DFT results

With B3LYP-D4/C-PCM with no outer waters, we obtain for aqueous [Ge(HPO4)(OH)4]²⁻ (trigonal bipyramidal, singlet, ligand bound by 1 phosphoryl O, protonated at phosphoryl O; ligand, in any protonation state: phosphate) a bond length from Ge to the ligand's phosphoryl O of 1.953 Å, a shortest bond length from Ge to hydroxide of 1.808 Å and a longest bond length from Ge to hydroxide of 1.875 Å.